compound & space group & theory & remark & E_f [eV per atom] & experiment \\
\hline
C3TaZr2 & #129 & PET-OMat-S (machine-learned potential) & - & -0.83 & - \\
AsIRa2 & #166 & PBEsol & - & -1.42 & - \\
Na2PbSb2 & Ibam & PBEsol & - & -0.10 & - \\
Co3MgMn6O16 & #156 & r²SCAN & not the ground state & -1.93 & - \\
W2Pt & I4/mcm & revTPSS & doubtful: it includes the strain energy of another functional's geometry & 0.16 & - \\
lanthanum orthotantalate & #15 & HSE06 & - & -3.36 & - \\
MoSnZr6 & #200 & r²SCAN & - & -0.11 & - \\
CCu2Ni6 & #225 & LDA & - & -0.01 & - \\
LiSb4Y2 & #115 & PET-OMAD-S (machine-learned potential) & - & -0.75 & - \\
Na2SbScTe4 & #10 & PET-OMat-S (machine-learned potential) & - & -0.83 & - \\
AlGa2NP2 & #156 & r²SCAN & - & -0.47 & - \\
Cd3Se2Te4Zn3 & #156 & HSE06 & - & -0.62 & - \\
CdHgSnGeAs4 & I-4 & r²SCAN & - & -0.06 & - \\
As3BN4 & #215 & r²SCAN & - & 0.86 & - \\
ScAgCuIn & F-43m & PET-MAD-S 1.6 (machine-learned potential) & - & -0.31 & - \\
BGa4P4Sb & #160 & PET-MAD-S 1.6 (machine-learned potential) & - & -0.20 & - \\
GeO14Si3Y4 & #6 & PBEsol & - & -3.13 & - \\
CHf3N3Nb & #25 & r²SCAN & - & -1.59 & - \\
LaPt2Y & #38 & HSE06 & - & -1.33 & - \\
Cu2MgRh & #139 & TPSS & - & -0.10 & - \\
N2OTaY & #42 & LDA & - & -2.26 & - \\
AlOZr2 & #194 & LDA & doubtful: it includes the strain energy of another functional's geometry & -1.71 & - \\
orthorhombic perovskite strontium zirconium trioxide & #62 & SevenNet-0 (machine-learned potential) & - & -3.28 & formation enthalpy = -1767.3 kJ/mol (298 K) \\
PbSeSnTe3Zn2 & #6 & HSE06 & - & -0.45 & - \\